Simulation summary

| Formula | Symmetry | Functional | Remark | Result |
|---|---|---|---|---|
| Zn₅HgO₆ | P31m | a fit to the RPA's screening (on r²SCAN's bands) | - | inverse range of the screening 1.34 Å⁻¹ |
| TaScYb₂O₆ | P2₁/c | r²SCANh | - | volume 12.2 Å³ per atom |
| MgTa2O6 | P42/mnm | r²SCAN | - | net magnetic moment 0.00 μB per atom |
| AgSO4 | C2/c | HSE06 | - | calculated band gap 2.12 eV |
| SnMg₁₆Te₁₈ | P3 | r²SCAN+rVV10 | - | density 3.93 g/cm³; energy above competing phases 21 meV/atom; cohesive energy 3.14 eV/atom |
| Al5Si4C4N5 | P3m1 | HSE06 | - | calculated band gap 1.36 eV |
| (101) ordered Ba₂Ge₀.₅Si₀.₅ surface | P4/mmm | r²SCAN | on (101), N next to Ba, H to Si | energy of NH3's fragments side by side in r2SCAN -1.05 eV |
| Zr₄Mg | I4/m | r²SCAN | the magnetic order is undecided | largest atomic moment 0.06 μB; magnetisation 0.04 T; size of the spin polarisation at Fermi level 24 %; lead of parallel spins over the best other order 1 meV per magnetic atom |